Computed values

crystal & space group & case & method & remark & result \\
\hline
Pt$_{4}$AuCu$_{5}$ & P4/mmm, No. 123 & - & OFR2 & - & density of states within about 0.2 eV of the Fermi level 0.686 states/eV per atom \\
CuGa$_{2}$Te$_{4}$ & P$\bar{4}$2m, No. 111 & - & r2SCAN+SOC & - & density of states within about 0.2 eV of the Fermi level 0.468 states/eV per atom; energy relative to the Fmm2 structure 3.34 meV/atom \\
Tl2IrBr5 & P4/mmm & - & DFT-PBEsol & doubtful & density of states within about 0.2 eV of the Fermi level 0.642 states/eV per atom \\
MnPtRh2 & P4/mmm & at 2.5 GPa & DFT-HSE06 & - & density of states within about 0.2 eV of the Fermi level 0.615 states/eV per atom; spin polarisation near the Fermi level -5.93 %; largest spin moment on one atom 4.311 μB \\